First-principles data

| compound | symmetry | system | functional | remark | result |
|---|---|---|---|---|---|
| Cs2SeI4 | I4/mmm, no. 139 | +2.4% isotropic strain within the (001) plane | DFT (PBEsol) | - | strain-induced change in total energy 1.940 meV/atom; mean biaxial stress (tension positive) 0.247 GPa |
| PN2F5 | P1 | - | DD-RSH-CAM | - | calculated Eg (direct) 15.64 eV |
| V2TiC2 | R-3m, no. 166 | - | PET-MAD-S 1.6 (machine-learned potential) | - | frequency of the lowest Γ-point optical mode (negative values denote imaginary frequencies) 142.5 cm-1 |
| magnesium hexafluorotitanate | Fm-3m, no. 225 | - | DFT (PBEsol) | doubtful | me* 5.68 m₀ |
| MoTlLiF6 | P312, no. 149 | - | PET-OMat-S (machine-learned potential) | - | volume 17.6 Å³/atom |
| CuInMg | P4/nmm, no. 129 | - | DFT (r2SCAN) | - | enthalpy of formation -0.04 eV atom⁻¹ |
| ordered Ga0.4Al0.6N | R3m, no. 160 | -3.6% isotropic strain within the (0001) plane | PET-OMAD-S (machine-learned potential) | - | volume 10.2 Å³/atom |
| ZnMnLa6N2 | I4/mmm, no. 139 | +2.4% biaxial strain parallel to (110), zero out-of-plane strain | DFT (r2SCAN) | doubtful; without LO-TO splitting | highest optical phonon frequency at Γ 315 cm-1 |
| Ag3Ge | Pm-3m, no. 221 | - | WC | - | density of states N(E) averaged over approximately EF ± 0.2 eV 0.331 states/eV per atom; Fermi-surface average of vF 10.12 10⁵ m/s |
| Cd6SSe4Te | P3m1, no. 156 | - | DFT (r2SCAN) | - | volume 29.3 Å³/atom |
| ZrTiSi | P-62m | - | DFT (PBEsol) | - | frequency of the lowest Γ-point optical mode (negative values denote imaginary frequencies) 163.2 cm-1; phonon-limited basal-plane resistivity at room temperature 75.13 μΩ cm; c-axis electron-phonon resistivity at room temperature 17.63 μΩ cm; e-ph coupling constant 0.202; mean free path of electrons at room temperature 6.744 nm |
| Mg2Ba3As4 | C2/m, no. 12 | at a pressure of 6 GPa | r²SCAN0 | - | calculated Eg (direct) 0.466 eV |